{"compound": "ZrNi₂", "space_group": "Fd-3m, no. 227", "system": "geometry optimized at the r²SCAN level", "method": "PBEsol + Boltzmann transport with a constant relaxation time", "remark": "the same calculation in r2SCAN missed its lab check on Hall coefficients for a constant mean free path; the lattice has imaginary phonons at 295 K in one or more functionals; the mean Hall coefficient's sign depends on the scattering that is assumed", "ordinary RH (295 K, B → 0) [×10⁻¹⁰ m³/C]": 1.60}
{"compound": "CF₃CF₂CHF₂ → C₂F₅ + CHF₂ (gas phase)", "system": "parent molecule: 1,1,1,2,2,3,3-heptafluoropropane", "method": "ωB97M-V//ωB97X-D3(BJ)", "remark": "not checked against measurements", "D_0 [eV]": 3.94}
{"compound": "the gas-phase dissociative electron attachment e⁻ + C2F3Br → CFBr⁻ + CF2", "system": "parent molecule: bromotrifluoroethylene", "method": "B2GP-PLYP-D3(BJ)//ωB97X-D3(BJ)", "remark": "not checked against measurements", "thermochemical threshold Eth(0 K) [eV]": 2.32}
{"compound": "InGaZnO₄ in a low-density amorphous state at 4.75 g/cm³", "system": "Ga atom (bonded to 4 O; 2.45 Å from the defect) at an O vacancy holding two H (charge +2; as one H on metal and a hydroxyl; the missing O was bonded to 2 In and 1 Ga; nearest metals Ga at 1.7 Å, In at 2.0 Å, In at 2.4 Å, Ga at 3.3 Å and Zn at 3.8 Å)", "method": "HSE06 on r2SCAN geometries", "remark": "such values missed their lab check; a learned potential made the glass", "⁷¹Ga quadrupolar coupling constant C_Q [MHz]": 14.9}
{"compound": "the reaction SiH2Cl2* → SiH2Cl* + Cl* on Si-terminated C54-TiSi2(111) precovered with 17.6 Ti per nm²", "system": "1.36 nm² cell", "method": "r2SCAN+rVV10//rev-vdW-DF2", "remark": "the same calculation in rev-vdW-DF2 missed its lab check on clean surfaces' barriers; the program warned about an electronic state; no saddle, as the path falls straight to the products; a reactant or product has no intact minimum; further bonds break past the saddle", "E_max(proposed path) − E(gas-phase reactant) [eV]": -0.63}
{"compound": "second intermediate in the aqueous cleavage of the Si-O bond of SiF3-OH by water", "system": "3 further explicit waters, in pure water, associative path; at this point: adduct", "method": "ωB97M-V/SMD//B3LYP-D4", "Wiberg bond order between the central Si and the leaving O": 0.69, "IAO charge on the central Si atom [e]": 2.01, "leaving O atom charge (IAO) [e]": -0.89}
{"compound": "amorphous In-Ga oxide (In:Ga = 2:1)", "system": "In atom (bonded to 5 O; to 6 O without the defect; 2.45 Å from the defect) at an O vacancy (charge 0; the missing O was bonded to 1 In and 2 Ga; nearest metals Ga at 2.0 Å, In at 2.1 Å, Ga at 2.3 Å, In at 2.4 Å and In at 3.2 Å)", "method": "r2SCAN", "remark": "such values missed their lab check, which had only other elements; a learned potential made the glass", "¹¹⁵In nuclear quadrupole coupling constant (C_Q) [MHz]": -218, "electric field gradient asymmetry parameter": 0.68}
{"compound": "the gas-phase reaction SiEtCl3 → SiEtCl2 + Cl", "method": "ωB97M(2)//PBE0-D3(BJ)", "bond dissociation enthalpy, ΔH_298 [kJ/mol]": 470.7}
{"compound": "CH3C(CH3)NH adsorbed on W(110)", "method": "optB88-vdW//rev-vdW-DF2", "remark": "the same calculation in rev-vdW-DF2 missed its lab check", "Ead (negative = bound) [eV]": -2.24, "formation energy E_f with respect to gaseous CH₄, NH₃ and H₂ [eV]": 0.84}
{"compound": "the gas-phase dissociative ionization e⁻ + InMe2(NMe3) → InMe(NMe3)⁺ + CH3 + 2 e⁻", "method": "r2SCAN-D4//ωB97X-D3(BJ)", "remark": "not checked against measurements", "thermochemical threshold Eth(0 K) [eV]": 7.49}
{"compound": "hydroxylated (-111) surface of monoclinic HfO₂ with 2.3 terminal and 2.3 bridging OH groups per nm²", "system": "Cl atom (in Cl4Ta; bonded to Ta, and to Hf of the surface; Cl-Ta 2.49 Å, Cl-surface Hf 2.59 Å) of the adsorbed product of the step O-H* + TaCl5 → O-TaCl4* + HCl, at a coverage of 0.76/nm²", "method": "r2SCAN ΔSCF on r2SCAN+rVV10 geometries", "remark": "not checked against measurements; the product may have lower forms", "Cl 2p3/2 core-level shift vs. the mean of the non-equivalent Ta-bonded Cl sites in gaseous TaCl₅ [eV]": -1.86, "initial-state part of the Cl 2p3/2 shift (relative to Cl bonded to Ta in gaseous TaCl5, the mean over its unlike such atoms) [eV]": -0.84, "final-state (screening) part of the Cl 2p3/2 shift (relative to Cl bonded to Ta in gaseous TaCl5, the mean over its unlike such atoms) [eV]": -1.02}
{"compound": "hexagonal BN", "system": "W incorporated on the B sublattice (W_B)", "method": "r2SCAN+rVV10 with HSE06 band edges", "maximum stable charge state [e]": 2}
{"compound": "amorphous SiO₂ with 4.1 OH/nm²", "system": "MoO2Cl2 adsorbed on a full inhibitor layer of trimethoxy(phenyl)silane (bound by SiPh(OMe)3 + H* → SiC8H11O2* + CH4O; 2.1 per nm²), A = 1.45 nm² per cell", "method": "transition-state theory on HSE06-D3(BJ)//r2SCAN+rVV10", "remark": "not checked against measurements; one patch of a glass that a learned potential made; the slab has a lower form; with estimated vibrations", "molecular desorption activation energy from the local Arrhenius slope at 400 °C [eV]": 0.66, "base-10 logarithm of the rate constant for desorption of the intact molecule in s⁻¹ at 250 °C": 11.5, "base-10 logarithm of the rate constant for desorption of the intact molecule in s⁻¹ at 400 °C": 13.0}
{"compound": "wurtzite AlN(0001) film sandwiched between Ta-terminated TaC(111) electrodes under short-circuit conditions", "system": "single-domain film of 8 cation layers, sharp interfaces, rocksalt TaC electrodes strained to the film lattice", "method": "r2SCAN+rVV10", "remark": "the same calculation in HSE06 missed its lab check", "electron barrier height for polarization directed away from the interface [eV]": 2.68, "conduction-band offset from the electrode Fermi level (P toward the interface) [eV]": 1.80, "hole SBH at the interface on the tail side of the polarization vector [eV]": 2.23, "Φp (P pointing toward the interface) [eV]": 3.10}
{"compound": "ZrO₂", "space_group": "Pca2₁, no. 29", "system": "C incorporated on the O sublattice (C_O), Wyckoff 4a site, coordinated by 3 Zr and 1 O, mean neighbour distance 2.23 Å", "method": "r2SCAN with HSE06 band edges", "remark": "a further charge may be stable", "maximum stable charge state [e]": 4, "lower end of the stable charge-state range [e]": -2}
{"compound": "gas-phase dissociative electron attachment e⁻ + TiCl3(OEt) → TiCl3 + OEt⁻", "method": "B2GP-PLYP-D3(BJ)//ωB97X-D3(BJ)", "remark": "not checked against measurements", "thermochemical threshold Eth(0 K) [eV]": 2.71}
{"compound": "the gas-phase dissociative ionization e⁻ + FeCp(SiH3)(CO) → FeCp(CO) + SiH3⁺ + 2 e⁻", "method": "r2SCAN-D4//ωB97X-D3(BJ)", "remark": "not checked against measurements", "thermochemical threshold Eth(0 K) [eV]": 10.45}
{"compound": "Si", "space_group": "Fd-3m, no. 227", "system": "Ta_i at the interstitial-type Frank partial, Burgers vector 1/3⟨111⟩, line along ⟨110⟩, fault plane (111), core structure: 5/7 ring, with every atom fourfold, one defect per 15.4 Å of line", "method": "dielectric-dependent r2SCAN hybrid on r2SCAN geometries", "remark": "the same calculation in r2SCAN missed its lab check", "dislocation binding energy of the defect with charge 0, positive if attractive [eV]": 1.53}
{"compound": "reaction SiN(C(CH3)(NCH(CH3)2))(CH(CH3)2)* → iPr-amd* + Si* on Si-terminated NiSi2(111)", "system": "iPr-amd: N,N'-diisopropylacetamidinate", "method": "harmonic transition-state theory on r2SCAN+rVV10//rev-vdW-DF2", "remark": "the same calculation in rev-vdW-DF2 missed its lab check on barriers", "log10 of the forward rate constant in s⁻¹ at 200 °C": 1.9, "log10 of the forward rate constant in s⁻¹ at 300 °C": 4.0, "log10 of the forward rate constant in s⁻¹ at 400 °C": 5.4, "300 °C reverse rate constant per site at unit coverages, log10(k/s⁻¹)": 1.9}
{"compound": "the reaction SiH3* → SiH2* + H* on Ru/Si-terminated CsCl-type RuSi(110)", "method": "rev-vdW-DF2", "remark": "this method missed its lab check", "reaction barrier measured from the adsorbed reactant [eV]": 0.61}
{"compound": "a-In-Zn-O (In:Zn = 1:2) containing an H_i defect", "system": "simulation cell of 156 atoms, sample ID 5", "method": "HISS", "remark": "a learned potential made the glass; the activation energy is too high, to judge by measurements", "effective long-range hopping barrier with the deepest site as energy zero, charge +1 [eV]": 1.44}
{"compound": "bare (110) face of molybdenum", "system": "MoOF4 adsorbed on a full inhibitor layer of aniline (bound by aniline → C6H6N* + ½ H2; 2.6 per nm²), A = 1.54 nm² per cell", "method": "transition-state theory on r2SCAN+rVV10", "remark": "not checked against measurements; each molecule is taken to wait as the bound ion; the adsorbed precursor is ionized, so this holds only at about one per cell; with estimated vibrations", "molecular desorption activation energy from the local Arrhenius slope at 400 °C [eV]": 1.68, "log10 of the prefactor of molecular desorption in s⁻¹ at 400 °C": 15.9, "base-10 logarithm of the rate constant for desorption of the intact molecule in s⁻¹ at 250 °C": -0.4, "base-10 logarithm of the rate constant for desorption of the intact molecule in s⁻¹ at 400 °C": 3.3, "base-10 logarithm of the rate constant for desorption of the intact molecule in s⁻¹ at 550 °C": 5.6}
{"compound": "dissociative ionization of gaseous SnH₂(OH) by electron impact to give SnH₂ + OH⁺ + 2 e⁻", "method": "CCSD(T)//ωB97X-D3(BJ)", "remark": "not checked against measurements", "thermochemical threshold Eth(0 K) [eV]": 15.65}
{"compound": "aqueous half-reaction [Sn(C6H4O2)(OH)2(H2O)2] + 2 H⁺ + 2 e⁻ ⇌ [Sn(C6H4O2)(H2O)2] + 2 H2O", "system": "ligand, in any protonation state: catecholate", "method": "ωB97M-V/SMD//B3LYP-D4 with 12 explicit outer waters", "remark": "the method's mean absolute error on like measurements is 0.19 V", "standard reduction potential E° versus the standard hydrogen electrode [V]": 0.09}